DFT results

With DFT-r2SCAN, we obtain for cubic MgNbRhZn (F-43m) a 400–700 nm absorption cross section per volume of a sphere in water in the small-particle limit of 14 μm²/μm³ and a 700–1350 nm absorption cross section per volume of a sphere in water in the small-particle limit of 1.7 μm²/μm³.
Calculations on CaYPd2Si4 (Amm2) with DFT-r2SCAN yield a 400–700 nm absorption cross section per volume of a sphere in water in the small-particle limit of 19 μm²/μm³ and a 700–1350 nm absorption cross section per volume of a sphere in water in the small-particle limit of 8.6 μm²/μm³.
With r2SCAN+rVV10, we obtain for rhombohedral Ac2Ni2Se (R-3m) a 400–700 nm absorption cross section per volume of a sphere in water in the small-particle limit of 19 μm²/μm³ and a 700–1350 nm absorption cross section per volume of a sphere in water in the small-particle limit of 7.3 μm²/μm³.
Calculations on PdIn8Sn2 (C2/m) with DFT-r2SCAN yield a 400–700 nm absorption cross section per volume of a sphere in water in the small-particle limit of 7.1 μm²/μm³ and a 700–1350 nm absorption cross section per volume of a sphere in water in the small-particle limit of 2.0 μm²/μm³.
With DFT-r2SCAN, we obtain for orthorhombic SrYAuSi3 (Fmmm) a 400–700 nm absorption cross section per volume of a sphere in water in the small-particle limit of 13 μm²/μm³ and a 700–1350 nm absorption cross section per volume of a sphere in water in the small-particle limit of 5.8 μm²/μm³.
With DFT-r2SCAN, we obtain for orthorhombic Sc4GeS2 (Cmcm) a 400–700 nm absorption cross section per volume of a sphere in water in the small-particle limit of 19 μm²/μm³ and a 700–1350 nm absorption cross section per volume of a sphere in water in the small-particle limit of 9.1 μm²/μm³.
With DFT-r2SCAN, we obtain for orthorhombic RhGa2Al (Cmcm) a 400–700 nm absorption cross section per volume of a sphere in water in the small-particle limit of 10 μm²/μm³ and a 700–1350 nm absorption cross section per volume of a sphere in water in the small-particle limit of 5.0 μm²/μm³.
Calculations on tetragonal Hf2Ni2Pt (P4/mbm) with DFT-r2SCAN yield a 400–700 nm absorption cross section per volume of a sphere in water in the small-particle limit of 15 μm²/μm³ and a 700–1350 nm absorption cross section per volume of a sphere in water in the small-particle limit of 5.5 μm²/μm³.
With DFT-r2SCAN, we obtain for orthorhombic V4C3 (Cmmm) a 400–700 nm absorption cross section per volume of a sphere in water in the small-particle limit of 14 μm²/μm³ and a 700–1350 nm absorption cross section per volume of a sphere in water in the small-particle limit of 4.8 μm²/μm³.
With DFT-r2SCAN, we obtain for monoclinic Ca3Ga2 (C2/c) a 400–700 nm absorption cross section per volume of a sphere in water in the small-particle limit of 30 μm²/μm³ and a 700–1350 nm absorption cross section per volume of a sphere in water in the small-particle limit of 5.5 μm²/μm³.
Calculations on tetragonal KPu2F6 (I4/mmm) with r2SCAN+U yield a 400–700 nm absorption cross section per volume of a sphere in water in the small-particle limit of 4.8 μm²/μm³ and a 700–1350 nm absorption cross section per volume of a sphere in water in the small-particle limit of 1.6 μm²/μm³.
With DFT-r2SCAN, we obtain for tetragonal La2AgSi2 (P4/mbm) a 400–700 nm absorption cross section per volume of a sphere in water in the small-particle limit of 14 μm²/μm³ and a 700–1350 nm absorption cross section per volume of a sphere in water in the small-particle limit of 6.3 μm²/μm³.
Calculations on rhombohedral Ca3Mg7Zn2 (R-3m) with DFT-r2SCAN yield a 400–700 nm absorption cross section per volume of a sphere in water in the small-particle limit of 23 μm²/μm³ and a 700–1350 nm absorption cross section per volume of a sphere in water in the small-particle limit of 2.6 μm²/μm³.
Calculations on monoclinic Y3Sc7Ni4 (C2/m) with DFT-r2SCAN yield a 400–700 nm absorption cross section per volume of a sphere in water in the small-particle limit of 18 μm²/μm³ and a 700–1350 nm absorption cross section per volume of a sphere in water in the small-particle limit of 6.0 μm²/μm³.
Calculations on rhombohedral SnMo6S8 (R-3) with DFT-r2SCAN yield a 400–700 nm absorption cross section per volume of a sphere in water in the small-particle limit of 7.8 μm²/μm³ and a 700–1350 nm absorption cross section per volume of a sphere in water in the small-particle limit of 2.3 μm²/μm³.
With DFT-r2SCAN, we obtain for orthorhombic Sr2Pd2Ga (Immm) a 400–700 nm absorption cross section per volume of a sphere in water in the small-particle limit of 31 μm²/μm³ and a 700–1350 nm absorption cross section per volume of a sphere in water in the small-particle limit of 6.2 μm²/μm³.